| crystal | case | theory | remark | binding energy (positive if bound) relative to 2 separate atoms of interstitial F 8.6 Å into the In0.5Ga0.5As (Fermi level at the VBM of In0.5Ga0.5As) [eV] | binding energy (positive if bound) relative to 2 separate atoms of interstitial F 8.6 Å into the In0.5Ga0.5As (Fermi level at mid-gap of In0.5Ga0.5As) [eV] | binding energy (positive if bound) relative to 2 separate atoms of interstitial F 8.6 Å into the In0.5Ga0.5As (Fermi level at the CBM of In0.5Ga0.5As) [eV] |
|---|---|---|---|---|---|---|
| As vacancy complexed with 2 F near the Al2O3/As-terminated In0.5Ga0.5As(001) heterointerface | 1.1 Å into the In0.5Ga0.5As from interface 1, the upper As-terminated (001) face of In0.5Ga0.5As against Al2O3 | HSE06 hybrid DFT | one site in one model; not checked against measurements | 5.07 | 5.15 | 4.63 |